First-principles data

crystal	symmetry	functional	formation energy per atom [eV atom⁻¹]
Rb2In2(Te4O10)(TeO3)2	P-1	DFT-PBE	-1.3
Ba4Ag3Ge20	Pm-3n	B3LYP	-0.2
Na2Ti2Sb2O	I4/mmm	rVV10	-1.1
RhAs3	Im-3	OFR2	-0.5